When Mg replacing C (MgC) in zincblende carborundum (charge state +1, 1 unpaired electron, off-center Mg, resembling a vacancy-interstitial pair, phonon-carrier scattering neglected, defect concentration 1×10²⁰ cm⁻³) is calculated with HSE06 (partly with r2SCAN force constants) + T-matrix and Boltzmann transport (remark: the same calculation in r2SCAN missed its lab check on dopants that give free carriers; the defect's scattering is probably a little low; leaves out scattering by the defect's spin or reorientation; may not be converged in the phonon mesh; rough, as its electronic state depends on the k-points), the lattice thermal conductivity at 200 K is 206 W/(m K), the lattice thermal conductivity at 400 K is 130 W/(m K) and the lattice thermal conductivity at 600 K is 99.0 W/(m K).